Computed values

AuC$_{2}$InSc$_{4}$ (P$\bar{6}$m2, No. 187), gold-197 Mössbauer spectra; r2SCAN; Au Mössbauer ΔE$_{Q}$ 0.59 mm/s; EFG tensor eigenvalue V$_{zz}$ for Au 5.55 ×10²¹ V/m²; electric field gradient asymmetry η at the gold nucleus 0.00
Ba$_{3}$NaO$_{6}$Ta (R$\bar{3}$c, No. 167), Na$_\text{Ta}$ center; r2SCAN with HSE06 band edges; charge-state transition level (−/2−) referenced to the VBM 1.53 eV; charge-state transition level (−/2−) under the CBM 3.39 eV; charge-state transition level (3−/4−) referenced to the VBM 2.09 eV; charge-state transition level (3−/4−) under the CBM 2.83 eV